Computed values

formula & system & method & remark & result \\
\hline
amorphous indium gallium zinc oxide with an atomic ratio of In:Ga:Zn = 3:1:2 & O atom (bonded to 1 In, 1 Ga and 2 Zn; to 1 In, 1 Ga and 1 Zn without the defect; 3.69 Å from the defect) at an O vacancy holding one H (charge -1; as H on metal; the missing O was bonded to 1 In and 2 Zn; nearest metals Zn at 1.8 Å, In at 1.9 Å, Zn at 1.9 Å, In at 3.1 Å and Ga at 3.5 Å) & r2SCAN meta-GGA & not checked against measurements; a learned potential made the glass; it may ionize in a larger cell; metals trap two of the electrons, and in HSE06 such forms are almost never as stable as charge +1; without the cell's charged background, about 0.2 eV higher per unit of positive charge; with the core hole its sign may differ & initial-state O 1s core-level binding energy shift relative to the O average in the defect-free film -0.10 eV; initial-state chemical shift of the O 1s XPS binding energy from the same atom's defect-free value -0.04 eV \\
amorphous indium gallium zinc oxide with an atomic ratio of In:Ga:Zn = 1:4:1 & O atom (bonded to 3 Ga; to 3 Ga and 1 Zn without the defect; 1.65 Å from the defect) at interstitial H (charge -1; as a hydroxyl; nearest metals Ga at 2.3 Å, Ga at 2.5 Å, Ga at 2.5 Å, Ga at 2.6 Å and Ga at 2.7 Å) & r2SCAN meta-GGA & not checked against measurements; a learned potential made the glass; it may ionize in a larger cell; metals trap two of the electrons, and in HSE06 such forms are almost never as stable as charge +1; without the cell's charged background, about 0.2 eV higher per unit of positive charge; with the core hole its sign may differ & initial-state O 1s core-level binding energy shift relative to the O average in the defect-free film 0.26 eV; initial-state chemical shift of the O 1s XPS binding energy from the same atom's defect-free value 0.41 eV \\
amorphous In-Zn-O with In:Zn = 1:1 & O atom (bonded to 2 In and 2 Zn; 3.69 Å from the defect) at an O vacancy with one H 3.6 Å away (charge -1; as H on metal; the missing O was bonded to 1 In and 3 Zn; the metals nearest to the vacant site are In at 2.0 Å, Zn at 2.1 Å, In at 2.4 Å, In at 2.6 Å and Zn at 3.1 Å) & r2SCAN meta-GGA & not checked against measurements; a learned potential made the glass; it may ionize in a larger cell; metals trap two of the electrons, and in HSE06 such forms are almost never as stable as charge +1; without the cell's charged background, about 0.2 eV higher per unit of positive charge; with the core hole its sign may differ & initial-state O 1s core-level binding energy shift relative to the O average in the defect-free film 0.18 eV; initial-state chemical shift of the O 1s XPS binding energy from the same atom's defect-free value -0.15 eV \\
amorphous In-Ga oxide (In:Ga = 1:2) & O atom (neighbours Ga at 1.83 Å (which has 4 O), In at 2.10 Å (5 O), In at 2.26 Å (5 O)), defect-free, quenched sample 4 & r2SCAN meta-GGA & not checked against measurements; a learned potential made the glass & initial-state O 1s core-level binding energy shift relative to the O average in the defect-free film 0.24 eV \\
amorphous Ga-Zn-O with Ga:Zn = 1:2 & O atom (bonded to 1 Ga and 2 Zn; 3.79 Å from the defect) at an O vacancy holding two H (charge 0; as two H on metals; the missing O was bonded to 2 Ga and 1 Zn; nearest metals Zn at 1.7 Å, Ga at 2.3 Å, Ga at 2.3 Å, Zn at 3.4 Å and Ga at 3.4 Å) & r2SCAN meta-GGA & not checked against measurements; a learned potential made the glass; with the core hole its sign may differ & initial-state O 1s core-level binding energy shift relative to the O average in the defect-free film -0.05 eV; initial-state chemical shift of the O 1s XPS binding energy from the same atom's defect-free value 0.20 eV \\
amorphous In-Ga oxide (In:Ga = 1:5) & O atom (bonded to 1 In and 2 Ga; 3.40 Å from the defect) at an O vacancy holding two H (charge +2; as one H on metal and a hydroxyl; the missing O was bonded to 1 In and 2 Ga; nearest metals Ga at 1.8 Å, Ga at 1.9 Å, In at 2.3 Å, Ga at 3.1 Å and Ga at 3.3 Å) & r2SCAN meta-GGA & not checked against measurements; a learned potential made the glass; without the cell's charged background, about 0.2 eV higher per unit of positive charge; with the core hole its sign may differ & initial-state O 1s core-level binding energy shift relative to the O average in the defect-free film -0.09 eV; initial-state chemical shift of the O 1s XPS binding energy from the same atom's defect-free value 0.09 eV \\
amorphous In-Zn-O with In:Zn = 1:5 & O atom (bonded to 2 In and 2 Zn; 2.86 Å from the defect) at an O vacancy (charge +2; the missing O was bonded to 4 Zn; nearest metals Zn at 2.2 Å, Zn at 2.2 Å, Zn at 2.3 Å, Zn at 2.6 Å and In at 2.9 Å) & r2SCAN meta-GGA & not checked against measurements; a learned potential made the glass; without the cell's charged background, about 0.2 eV higher per unit of positive charge; with the core hole its sign may differ & initial-state O 1s core-level binding energy shift relative to the O average in the defect-free film 0.01 eV; initial-state chemical shift of the O 1s XPS binding energy from the same atom's defect-free value 0.05 eV \\
amorphous indium gallium zinc oxide with an atomic ratio of In:Ga:Zn = 3:2:1 & O atom (bonded to 2 In and 1 Ga; 3.92 Å from the defect) at an O vacancy holding one H (charge -1; as H on metal; the missing O was bonded to 1 In, 1 Ga and 2 Zn; nearest metals Ga at 1.8 Å, Zn at 1.8 Å, In at 2.4 Å, Zn at 2.4 Å and Ga at 2.6 Å) & r2SCAN meta-GGA & not checked against measurements; a learned potential made the glass; it may ionize in a larger cell; metals trap two of the electrons, and in HSE06 such forms are almost never as stable as charge +1; without the cell's charged background, about 0.2 eV higher per unit of positive charge; with the core hole its sign may differ & initial-state O 1s core-level binding energy shift relative to the O average in the defect-free film -0.06 eV; initial-state chemical shift of the O 1s XPS binding energy from the same atom's defect-free value 0.00 eV \\
amorphous indium gallium zinc oxide with an atomic ratio of In:Ga:Zn = 1:2:1 & O atom (bonded to 1 In and 2 Zn; to 2 In and 2 Zn without the defect; 2.75 Å from the defect) at an O vacancy (charge +2; the missing O was bonded to 1 In, 1 Ga and 1 Zn; nearest metals Ga at 1.9 Å, Zn at 2.1 Å, In at 3.0 Å, In at 3.1 Å and In at 3.4 Å) & r2SCAN meta-GGA & not checked against measurements; a learned potential made the glass; the structure isn't a minimum in HSE06; includes a lasting rearrangement of the glass; without the cell's charged background, about 0.2 eV higher per unit of positive charge; with the core hole its sign may differ & initial-state O 1s core-level binding energy shift relative to the O average in the defect-free film -0.17 eV; initial-state chemical shift of the O 1s XPS binding energy from the same atom's defect-free value -0.53 eV \\
amorphous Ga-Zn-O with Ga:Zn = 1:1 & O atom (neighbours Ga at 1.83 Å (which has 4 O), Zn at 1.94 Å (4 O), Zn at 1.99 Å (4 O)), pristine, quenched model 7 & r2SCAN meta-GGA & not checked against measurements; a learned potential made the glass & initial-state O 1s core-level binding energy shift relative to the O average in the defect-free film -0.26 eV \\
amorphous InGaZnO4 & O atom (bonded to 1 In, 1 Ga and 1 Zn; 3.31 Å from the defect) at an O vacancy holding one H (charge -1; as H on metal; the missing O was bonded to 2 In and 2 Zn; nearest metals Zn at 1.8 Å, Zn at 2.0 Å, In at 2.1 Å, In at 2.6 Å and Zn at 3.8 Å) & r2SCAN meta-GGA & not checked against measurements; a learned potential made the glass; it may ionize in a larger cell; metals trap two of the electrons, and in HSE06 such forms are almost never as stable as charge +1; without the cell's charged background, about 0.2 eV higher per unit of positive charge; with the core hole its sign may differ & initial-state O 1s core-level binding energy shift relative to the O average in the defect-free film -0.74 eV; initial-state chemical shift of the O 1s XPS binding energy from the same atom's defect-free value -0.01 eV \\
amorphous Ga-Zn-O with Ga:Zn = 1:5 & O atom (bonded to 4 Zn; 2.24 Å from the defect) at an O vacancy holding two H (charge +2; as one H on metal and a hydroxyl; the missing O was bonded to 1 Ga and 3 Zn; nearest metals Ga at 1.7 Å, Zn at 2.1 Å, Zn at 2.1 Å, Zn at 2.3 Å and Zn at 3.4 Å) & r2SCAN meta-GGA & not checked against measurements; a learned potential made the glass; without the cell's charged background, about 0.2 eV higher per unit of positive charge; with the core hole its sign may differ & initial-state O 1s core-level binding energy shift relative to the O average in the defect-free film 0.41 eV; initial-state chemical shift of the O 1s XPS binding energy from the same atom's defect-free value 0.77 eV \\
amorphous In-Zn oxide (In:Zn = 5:1) & O atom (bonded to 3 In and 1 Zn; 2.94 Å from the defect) at interstitial H (charge +1; as a hydroxyl; nearest metals Zn at 2.3 Å, Zn at 2.3 Å, In at 2.5 Å, In at 2.6 Å and In at 2.7 Å) & r2SCAN meta-GGA & not checked against measurements; a learned potential made the glass; without the cell's charged background, about 0.2 eV higher per unit of positive charge; with the core hole its sign may differ & initial-state O 1s core-level binding energy shift relative to the O average in the defect-free film -0.12 eV; initial-state chemical shift of the O 1s XPS binding energy from the same atom's defect-free value 0.11 eV \\
amorphous Ga-Zn-O with Ga:Zn = 2:1 & O atom (bonded to 3 Ga; to 3 Ga and 1 Zn without the defect; 2.67 Å from the defect) at an O vacancy (charge +2; the missing O was bonded to 3 Ga; nearest metals Ga at 2.1 Å, Ga at 2.1 Å, Ga at 2.6 Å, Ga at 2.8 Å and Zn at 2.9 Å) & r2SCAN meta-GGA & not checked against measurements; a learned potential made the glass; without the cell's charged background, about 0.2 eV higher per unit of positive charge; with the core hole its sign may differ & initial-state O 1s core-level binding energy shift relative to the O average in the defect-free film 1.04 eV; initial-state chemical shift of the O 1s XPS binding energy from the same atom's defect-free value -0.17 eV \\
amorphous In-Zn-O with In:Zn = 1:3 & O atom (bonded to 1 In and 3 Zn; 2.94 Å from the defect) at an O vacancy (charge +2; the missing O was bonded to 1 In and 2 Zn; nearest metals Zn at 2.2 Å, In at 2.2 Å, Zn at 2.2 Å, Zn at 2.5 Å and Zn at 2.8 Å) & r2SCAN meta-GGA & not checked against measurements; a learned potential made the glass; without the cell's charged background, about 0.2 eV higher per unit of positive charge; with the core hole its sign may differ & initial-state O 1s core-level binding energy shift relative to the O average in the defect-free film 0.45 eV; initial-state chemical shift of the O 1s XPS binding energy from the same atom's defect-free value 0.40 eV \\
amorphous indium gallium zinc oxide with an atomic ratio of In:Ga:Zn = 3:1:1 & O atom (bonded to 3 In and 1 Zn; 3.53 Å from the defect) at interstitial H (charge +1; as a hydroxyl; nearest metals In at 2.5 Å, Ga at 2.6 Å, Zn at 2.6 Å, In at 2.6 Å and In at 2.7 Å) & r2SCAN meta-GGA & not checked against measurements; a learned potential made the glass; without the cell's charged background, about 0.2 eV higher per unit of positive charge; with the core hole its sign may differ & initial-state O 1s core-level binding energy shift relative to the O average in the defect-free film 0.14 eV; initial-state chemical shift of the O 1s XPS binding energy from the same atom's defect-free value 0.02 eV \\